## Ti4VN4 (I4/m, No. 87)
DFT (r2SCAN) results
elastic constant (C11): 411 GPa
elastic constant (C12): 96.9 GPa
elastic constant (C13): 135 GPa
elastic constant (C33): 492 GPa
elastic constant (C44): 145 GPa
elastic constant (C66): 169 GPa

## Yb7Ni4InGe12 (P4/m, No. 83)
DFT (r2SCAN) results
resistivity times mean free path along worst axis: 36.6 ×10⁻¹⁶ Ω m²
spin polarisation of current: 6 %

## corundum-type Mg4Ta2O9
r2SCAN with spin–orbit coupling results
valence spin splitting: 0.00 meV
valence spin splitting coefficient α: 0.00 eV Å
conduction spin splitting: 0.00 meV
conduction spin splitting coefficient α: 0.00 eV Å

## K8I4BrCl3 (R-3m)
r2SCAN+rVV10 results
calculated band gap with spin-orbit coupling: 4.05 eV

## Tl2RaBr8 (C2/m, No. 12)
r2SCAN+rVV10 results
mean Bader basin volume (Tl): 23.5 Å³
mean Bader basin volume (Ra): 33.2 Å³
mean Bader basin volume (Br): 39.4 Å³

## Bi2O(SO4)2 (P-1, No. 2)
r2SCAN shifted to the HSE06 gap results
refractive index at long wavelengths: 1.89
electronic permittivity: 3.58
refractive index at 589 nm: 1.93
birefringence at long wavelengths: 0.014
birefringence at 589 nm: 0.016
Abbe number: 36

## ScRuRhIn (Pmmm, No. 47)
DFT (r2SCAN) results
mean Bader charge (Sc): 1.57 e
mean Bader charge (Ru): -0.95 e
mean Bader charge (Rh): -1.02 e
mean Bader charge (In): 0.39 e

## KAlBr4 (Pnna, No. 52)
r2SCAN+rVV10 results
electron mass (along a): 0.38 m_e
electron mass (along b): 0.40 m_e
electron mass (along c): 0.40 m_e

## Sr2Ca3Mg3 (Immm, No. 71)
DFT (r2SCAN) results
log moment slope with log volume: 0.07
hydrostatic bulk modulus: 18.9 GPa

## Sr3YPt8 (R3m)
DFT (r2SCAN) results
electrons per atom (filled shells, Y 4d): 2.0
band centre from the Fermi level (filled shells, Y 4d): -3.20 eV
electrons per atom (filled shells, Pt 5d): 9.1
band centre from the Fermi level (filled shells, Pt 5d): -3.31 eV

## Ca3MgZn4 (P4/mmm)
DFT (r2SCAN) results
absorption of a small sphere in water (400 to 700 nm): 26 μm²/μm³
absorption of a small sphere in water (700 to 1350 nm): 4.0 μm²/μm³

## CeNiGa (P-62m, No. 189)
DFT (r2SCAN) results
permittivity at 633 nm (ε1): 1.2
permittivity at 633 nm (ε2): 20

## LiZrRhGe (F-43m)
DFT (r2SCAN) results
formation energy: -0.81 eV/atom

## LaMg5Ir2 (Immm, No. 71)
DFT (r2SCAN) results
states at Fermi level with spin-orbit coupling: 0.40 per eV per atom
cohesive energy with spin-orbit coupling: 3.55 eV/atom

## ZrGeTe3Se (Cmc21)
r2SCAN+rVV10 results
hole mass (along c): 0.26 m_e
hole mass (along a): 0.97 m_e
hole mass (along b): 0.99 m_e

## monoclinic La2SiO5
DFT (r2SCAN) results
elastic constant (C11): 166 GPa
elastic constant (C12): 75.3 GPa
elastic constant (C13): 102 GPa
elastic constant (C22): 92.2 GPa
elastic constant (C23): 99.8 GPa
elastic constant (C33): 234 GPa

## CsAg3TiSe4 (P-43m)
r2SCAN+rVV10 results
volume: 30.7 Å³/atom

## Sr4CrMoO8 (C2/m, No. 12)
r2SCAN+U results
bulk over shear modulus: 1.74
longitudinal sound speed: 6.69 km/s
transverse sound speed: 3.82 km/s
mean sound speed: 4.24 km/s
Debye temperature: 529 K
minimum lattice thermal conductivity: 1.4 W/(m K)

## TaMo3 (P4/nmm, No. 129)
DFT (r2SCAN) results
resistivity times mean free path along worst axis: 11.9 ×10⁻¹⁶ Ω m²

## AgBS2 (C2/c, No. 15)
r2SCAN+rVV10 results
calculated least direct gap slope with log volume: 2.15 eV
hydrostatic bulk modulus: 18.1 GPa

## Ba3Fe2RuO9 (P63mc, No. 186), 99Ru Mössbauer spectrum
DFT (r2SCAN) results
isomer shift against Ru metal (Ru): 0.20 mm/s
quadrupole coupling (Ru): -0.40 mm/s
field gradient Vzz (Ru): -5.16 ×10²¹ V/m²
field gradient's asymmetry (Ru): 0.00

## Ru3Pt2 (C2/m, No. 12)
DFT (r2SCAN) results
mean Bader basin volume (Ru): 13.2 Å³
mean Bader basin volume (Pt): 15.6 Å³

## Li3ScNp2Se6 (C2/m, No. 12)
DFT (r2SCAN) results
electron mass (along b): 0.25 m_e
electron mass (at 17° from the normal to the bc plane): 0.52 m_e
electron mass (at 17° from c): 0.83 m_e

## Y6As2TeSe3 (C2/m)
r2SCAN+rVV10 results
colour CIELAB (L*): 43
colour CIELAB (a*): 11
colour CIELAB (b*): -14
colour CIELAB (C*): 18

## SbP2O7 (Pna21, No. 33)
DFT (r2SCAN) results
electron mass (along a): 1.4 m_e
electron mass (along b): 1.4 m_e
electron mass (along c): 2.1 m_e

## Mg2Pt5In (Pbam)
DFT (r2SCAN) results
interband ε2 (0.5 eV): 55
interband ε2 (0.75 eV): 31
interband ε2 (1 eV): 38
interband ε2 (1.25 eV): 38
interband ε2 (1.5 eV): 45
interband ε2 (2 eV): 32

## Mg3TaPd12 (P4/mmm, No. 123)
DFT (r2SCAN) results
nearest neighbours (Pd–Pd): 2.74 Å
nearest neighbours (Ta–Pd): 2.74 Å
nearest neighbours (Mg–Pd): 2.76 Å

## Tl2Ru2O7 pyrochlore
DFT (r2SCAN) results
sizes of spin moments (with spin-orbit coupling, Ru): 1.10 μB

## MnAl2Te4 (P-42m, No. 111)
r2SCAN+rVV10 shifted to the HSE06 gap results
refractive index at long wavelengths: 2.62
electronic permittivity: 6.87
refractive index at 589 nm: 2.88
birefringence at long wavelengths: 0.034
birefringence at 589 nm: 0.040
onset of direct absorption at 1 per μm: 2.24 eV

## Tl2CeUO6 (Fm-3m, No. 225)
r2SCAN with spin–orbit coupling results
valence spin splitting: 0.00 meV
valence spin splitting coefficient α: 0.00 eV Å
conduction spin splitting: 0.00 meV
conduction spin splitting coefficient α: 0.00 eV Å

## Y2ZnTe4 (Pnma, No. 62)
r2SCAN+rVV10 results
electron mass (along a): 0.28 m_e
electron mass (along b): 0.46 m_e
electron mass (along c): 1.8 m_e

## TiPd12Cu3 (P4/mmm, No. 123)
DFT (r2SCAN) results
interband ε2 (3 eV): 14
interband ε2 (5 eV): 5.6